First-principles data

anatase TiO2 (I41/amd), Ni_Ti center, lowest-energy configuration for each charge state by HSE06 (remark: an unsure charge correction; the supercell may bias an open shell's anisotropy; not checked against measurements) => change in defect formation energy at +1.5% volumetric strain under hydrostatic deformation, charge state -2, Fermi level at the VBM -63 meV, change in defect formation energy at +2% biaxial strain in the (001) plane for charge state -2, with the Fermi level at the VBM -357 meV, change in defect formation energy at +1% strain under uniaxial stress along [100], charge state -2, Fermi level at the VBM -66 meV